According to HSE06-D3(BJ)//r2SCAN+rVV10, the etch step CHF3(g) → CHF2 (on 1 Si) + F (on 1 Si) (CHF3 breaking its C-F bond) on adsorbate-free Si(100)-p(2×2), buckled dimers (A = 1.18 nm² per surface cell) (remark: not checked against measurements) has an adsorption energy E_ads prior to reaction, with negative values for exothermic adsorption of -0.24 eV and a ΔE_rxn (separated reactants → product) of -2.46 eV.
According to HSE06-D3(BJ)//r2SCAN+rVV10, the etch step (*O)SiF3 + HCOOH(g) → *OH + SiF3(OCHO)(g) (HCOOH breaking the last Si-O back bond; once the site has reacted with 2 HF) on amorphous SiO2 with 4.1 OH per nm² (at the Si that starts bonded to F at 1.56, F at 1.57, F at 1.57 and O at 1.60 Å, whose 1.60 Å bond breaks, 1.45 nm² cell) (remark: not checked against measurements; one patch of a glass that a learned potential made; one site of one small amorphous model; the surface is metastable, as it has a lower form) has an adsorption energy ΔE_ads of the unreacted species (more negative = more strongly bound) of -0.57 eV, an energy of reaction for infinitely separated reactants and products of 0.65 eV, an energy of the separated products relative to the separated reactants for the best site found of 0.47 eV and an energy of reaction from infinitely separated reactants to surface-bound products prior to desorption of 0.26 eV.
According to HSE06-D3(BJ)//r2SCAN+rVV10, the reaction H2(g) + Cl* → H* + HCl(g) (exchange with a surface group; the two bonds swap partners) at a surface Ge atom next to Si on Cl-covered Si(001)-2×1 (2.36 nm² cell) (remark: not checked against measurements) has an E_ads of the unreacted molecule (negative = bound) of -0.05 eV.